Ag(100)|MgO|NiO|MgO at +0.25% strain by VASP (PBE+U) → surface work function 2.98 eV, ordering energy (ΔE_ord) 58.2 meV, separation work 0.374 J m-2
Pd(100)|MgO|NiO|MgO at +1.6% strain by VASP (PBE+U) → surface work function 3.33 eV, ordering energy (ΔE_ord) 70.7 meV, stress–thickness product σ_f·t_f -12.2 N/m, separation work 0.717 J m-2